First-principles data

Si2H6 on Me-amd-precovered Rh(111) (2.5 Me-amd/nm²), 1.57 nm² cell, Me-amd: N,N'-dimethylacetamidinate
functional: rev-vdW-DF2
remark: it may split as it lands
adsorbate Si–H bond length: 1.49 Å
length of the Si–Si bond in the adsorbed state: 2.35 Å

amorphous hydrogenated silicon carbide (a-SiC:H) containing 42 at.% hydrogen (Si40C44H60 model), reaction Si-C + HBr → Si-Br + H-C of one molecule with one Si-C bond, one selected 1.88 Å bond with a low TS, the attacked Si bonded to 3 C and 1 Si, the leaving C bonded to 2 H and 2 Si at 111°, 111° and 112° to the bond
functional: r2SCAN+rVV10
remark: barely checked against measurements; the glass is a bond-switching model; probably about 0.2 eV too low, to judge by coupled cluster on molecules
relative TS energy ΔETS (w.r.t. the gas-phase reactant and guest-free glass): 0.53 eV
ETS − E(lowest state of the molecule beside the bond): 0.83 eV

water-induced B-N bond scission in the B(NH2)2-NHB(NH2)2 model cluster for boron nitride, aqueous phase, +3 explicit H2O, pure H2O, associative
functional: PBE0-D3(BJ)/SMD//B3LYP-D4
remark: this method missed its lab check
Gibbs free energy barrier at 25 °C (largest rise from the reactants or any preceding minimum): 90.4 kJ mol⁻¹
log10(k_Eyring/s⁻¹) per bond at 25 °C in pure water: -3.0

(111) face of TiN with NH filling all positions of the missing next nitrogen layer, N atom (in C7H13N2Ti; bonded to 2 C and Ti; accepting an H bond from N) of the adsorbed product of the step N-Ti(C5H5)(NMe2)2* + NH3 → N-Ti(C5H5)(NH2)(NMe2)* + HNMe2 (earlier: TiCp(NMe2)3 binds at N-H and loses NMe2 as HNMe2), surface coverage 1.08 nm⁻²
functional: RPBE ΔSCF on r2SCAN+rVV10 geometries
remark: its lab check passed, but had no case like this; an idealized termination; the product may have lower forms; the hole is probably overscreened in this small cell
N 1s core-level binding energy relative to EF (calibrated against one experimental peak): 398.40 eV
ΔEB(N 1s) relative to the substrate line: 1.18 eV

reactant complex of the gas-phase protolysis Cu(P(CH3)3)(acac) + CH3OH → Cu(P(CH3)3)(CH3O) + Hacac, singlet; Hacac: acetylacetone (enol), acac: acetylacetonate
functional: ωB97X-D3(BJ)
scissile Cu–O bond distance: 1.97 Å
Mayer bond order for the copper–oxygen bond that undergoes cleavage in the reaction: 0.75
scissile H–O bond distance: 0.98 Å
Mayer bond order for the hydrogen–oxygen bond that undergoes cleavage in the reaction: 0.94
r(Cu–O) for the bond made in the reaction: 3.57 Å
MBO of the Cu–O bond that forms in the reaction: 0.00

SiO2 on (111) silicon, Si atom (bonded to 1 H at 1.47 Å and 3 O at 1.63 to 1.65 Å; 1.6 Å from the defect's centre; 2.6 Å into the amorphous SiO2 from the interface) at an O dangling bond (backed by one Si) (charge +1; 4.2 Å into the amorphous SiO2 from the interface) in a stack
functional: r2SCAN ΔSCF on HSE06 geometries
remark: atoms' shifts narrowly missed their lab check; one small model of the interface; atoms move off their sites; the defect has rebonded away from its first site; a final state kept from drawing electrons into an empty level; the frozen core made Si's shifts 12% too large in test molecules; includes this model's interface dipole; not converged with the cell's size
Si 2p core-level binding-energy shift ΔEB from the average peak position inside the pristine silicon: 3.80 eV

Zn at the Σ11 (113)[1-10] symmetric tilt grain boundary in fcc Al, one solute atom per 0.93 nm²
functional: DFT-r2SCAN
remark: this method missed its lab check
energy change on moving the solute from a substitutional site in bulk Al to the most stable segregation site: -0.07 eV

non-crystalline Al2O3 carrying 7.2 OH per nm² of surface, O atom (bonded to C and Hf; O-C 1.41 Å, O-Hf 1.99 Å; one of 2 alike) of intact adsorbed Hf(OiPr)4, surface coverage 0.45 nm⁻²
functional: HSE06 ΔSCF on r2SCAN+rVV10 geometries
remark: not checked against measurements; one small patch, and a learned potential made the glass; the surface is metastable, as it has a lower form
core-level O 1s binding-energy shift (relative to O bonded to C and Hf in gaseous Hf(OiPr)4): -1.15 eV

InGaZnO4 (P2/m), Co on Ga's site, Ga and Zn ordered in rows, charge -1, spin 3/2, about Cs symmetry, nucleus: Co with 5 O at 2.00 to 2.26 Å, part of the defect and with the most spin
functional: r2SCAN on HSE06 geometries
remark: transition-metal guests' couplings missed their lab check; the orbital term is left out, and may be large; in a test radical the isotropic part was over 25% off the all-electron value
A_iso(⁵⁹Co): -136 MHz
anisotropic ⁵⁹Co hyperfine parameter b (A∥ = a + 2b): -11.1 MHz

step in which adsorbed CH3C(CH2)(CH3)NH2 and adsorbed O react to give adsorbed CH3C(CH)(CH3)NH2 and adsorbed OH on W(110)
functional: RPBE//rev-vdW-DF2
energy barrier measured from the isolated adsorbed reactants: 1.40 eV

single-layer WSe2, one impact of a neutral 25 eV H atom, at normal incidence onto a 0 K slab, trajectory passing 0.51 Å from Se at the top and 1.48 Å from W 1.7 Å lower, depths measured from the host's highest atom, positive downward, negative above
functional: r2SCAN molecular dynamics
remark: the pseudopotentials make the closest collision's repulsion too low; one trajectory, not a mean
lattice kinetic energy of the slab at time 15.5 fs: 1.42 eV
lattice kinetic energy of the slab at time 56 fs: 0.66 eV

hydroxylated monoclinic HfO2(001) surface (7.6 bridging OH/nm²), surface Hf atom (bonded to 6 O, and to O of the adsorbate; 1.1 Å below the adsorbate-free surface's top heavy atom) beside the adsorbed product of the step O-H* + Ti(OiPr)4 → O-Ti(OiPr)3* + iPrOH, surface coverage 0.95 nm⁻²
functional: PBEsol ΔSCF on r2SCAN+rVV10 geometries
remark: its lab check passed, but had no case like this; its calibration, in a metal, may not carry over; the product may have lower forms; less sure for a transition metal in a compound
binding energy Eb of the hafnium 4f7/2 level with respect to the vacuum level of the surface without adsorbates (calibrated to one measured line): 20.87 eV

w-aluminum nitride, Cr dopant on an Al site, charge -2, spin 5/2, about C3v symmetry, nucleus: Al with 4 N at 1.81 to 1.92 Å, 3.09 Å from the atom with the most spin, mean of 6 alike
functional: DFT-HSE06
²⁷Al CQ: -7.32 MHz
asymmetry of the EFG tensor: 0.20
local spin population from Voronoi analysis: 0.034 electrons
integrated s spin density inside the atomic PAW sphere: 0.001 electrons
p-projected spin magnetization within the atom's PAW sphere: 0.004 electrons
integrated d spin density inside the atomic PAW sphere: 0.005 electrons

the gas-phase dissociation Hf(NMe2)3(O2CH)⁻ → Hf(NMe2)2(O2CH)⁻ + NMe2
functional: ωB97M-V//ωB97X-D3(BJ)
remark: not checked against measurements; the ion is at best metastable
D(0 K): 3.69 eV

gaseous TaF5(CO), name: carbonylpentafluorotantalum
functional: binary-encounter-Bethe (BEB) theory on G0W0 levels//ωB97X-D3(BJ)
remark: not checked against measurements
total cross section for ionization by electron impact at 15 eV: 0.0118 Å²
total cross section for ionization by electron impact at 20 eV: 1.56 Å²
total cross section for ionization by electron impact at 30 eV: 5.31 Å²
total cross section for ionization by electron impact at 50 eV: 9.38 Å²
total cross section for ionization by electron impact at 70 eV: 11.2 Å²
total cross section for ionization by electron impact at 100 eV: 12.1 Å²

amorphous Ru80P20 with one added B atom, relaxed from the largest voids, site-averaged
functional: RPBE on r2SCAN geometries
remark: the same calculation in r2SCAN missed its lab check; a learned potential made the glass; some hops end in hardly any well; single hops understate the barrier to diffusion
minimum single-hop barrier: 0.92 eV

beta-gallium oxide, complex of a Li dopant on a Ga site and a Zn dopant on a Ga site, lowest-energy structure taken separately for each charge
functional: DFT-r2SCAN
remark: the pair may not be bound; not checked against measurements
relaxation volume in charge state -2 with the Fermi level at the valence band maximum: 5.8 Å³
Ω_rel for q = -2 with EF at the conduction-band minimum: -8.6 Å³

clean Ir(111), loss peak (mostly the symmetric C-H stretch of CH3 bonded to C) in the infrared difference spectrum (after less before, reacting groups only, field normal to the surface, 20 cm-1 line width) of the step ZnEt* → Zn* + Et* (earlier: ZnEt2 dissociates at its bond to Et), 1.0 nm² supercell
functional: r2SCAN+rVV10
remark: not checked against measurements; noisy force constants; the product may have lower forms
equivalent single-line IR intensity of the bleach (peak-height basis, per cell): 2.7 km/mol

OsSi (osmium monosilicide) (#221), free-standing wire, 0.44 nm across and running along [111],, 6-atom Os3Si3 repeat unit
functional: DFT-r2SCAN
remark: this method missed its lab check on elements' work functions; magnetic here, unlike the bulk, perhaps spuriously
WF: 4.52 eV

ZrSSe on SnS2 with the Se plane at the interface (Se-Zr-S upward), midway between AbC AcB and AbC BaC stacking, stacking written from the bottom layer up, anion sites capitalized, lattice mismatch fully accommodated by strain
functional: rev-vdW-DF2
remark: not checked against measurements
electrostatic potential difference (vacuum above minus vacuum below): 39.1 mV

TiSi2 (titanium disilicide) (#63), Cr solute, rich limits from the elemental reference phases or the onset of spontaneous vacancy formation, neglecting secondary compound phases
functional: optB86b-vdW on r2SCAN geometries
remark: not checked against measurements
equilibrium Ea for interstitial diffusion from the ground-state site, Ti-rich: 4.68 eV
equilibrium Ea for interstitial diffusion from the ground-state site, Si-rich: 4.76 eV

AlN (hexagonal, P63mc) with 2.78% Te occupancy on the N site (1.3×10²¹ cm⁻³), supercell with periodic neutral dopants, lattice constants from r2SCAN for the undoped host, m site, no spin-orbit
functional: TASK on r2SCAN geometries
remark: not checked against measurements
calculated intrinsic band gap of the host material: 5.876 eV
calculated bandgap from the top of the filled bands to the bottom of the empty bands in the doped cell, on the sampled k-mesh: 1.589 eV

initially bare Ta(110), after adsorbing 13.0 Cl per nm², reaction HCl(g) → Cl(surface) + 1/2 H2(g), 0.92 nm² cell
functional: rev-vdW-DF2//r2SCAN+rVV10
remark: r2SCAN+rVV10 missed its lab check
average reaction energy from zero to this coverage: -1.75 eV

Si0.5Ge0.5(100)-(2×1), with one H on each dimer atom, band of the rock of CH3 bonded to N (mixed with the rock of CH3 bonded to C; the higher in wavenumber of 2 such; 3 modes per cell) at the reacting site after the step Si-H* + Hf(NEtMe)4 → Si-Hf(NEtMe)3* + HNEtMe, 1.2 nm² cell
functional: r2SCAN+rVV10
remark: not checked against measurements; one random arrangement of the alloy; the product may have lower forms
IR intensity per cell from the dynamic dipole normal to the surface: 12 km/mol